Calculated properties

| Compound | Symmetry | Theory | Titanium electric field gradient (Vzz) [×10²¹ V/m²] | Titanium electric field gradient (EFG) asymmetry parameter | Size of the Ti NMR quadrupolar coupling CQ [MHz] | Highest zero-field quadrupole resonance frequency of the Ti nuclei [MHz] | Indium electric field gradient (Vzz) [×10²¹ V/m²] | Indium electric field gradient (EFG) asymmetry parameter |
|---|---|---|---|---|---|---|---|---|
| InPd9Ti2 | P4/mmm | DFT (r2SCAN) | 0.10 | 0.00 | 0.581 | 0.124 | 2.03 | 0.00 |